Simulation summary

one Au adatom on strained Ni(111) (εxx = εyy = +1.5%) by RPBE -> d_min(adatom–Ni) at the saddle point of the lowest-energy hopping path 2.51 angstrom, height h at the TS of the most favorable hop, above the top atom of the clean surface 2.10 angstrom, Bader charge at the saddle point of the lowest-barrier hop -0.28 e, absolute Hirshfeld spin moment of the adatom at the saddle point of the easiest hop 0.05 Bohr magnetons